Simulation summary

| Formula | Case | Method | Remark | Average initial-state In 1s binding energy shift of the 4 atoms coordinated by 4 O, relative to the average over all In atoms [eV] | Average initial-state In 1s binding energy shift of the 14 atoms coordinated by 5 O, relative to the average over all In atoms [eV] | Average initial-state In 1s binding energy shift of the 6 atoms coordinated by 6 O, relative to the average over all In atoms [eV] |
|---|---|---|---|---|---|---|
| low-density non-crystalline InGaZnO₄ (mass density 5.24 g/cm³) | 24 In atoms, defect-free, quenched sample 7 | r2SCAN | not checked against measurements; a learned potential made the glass | 0.16 | -0.08 | 0.08 |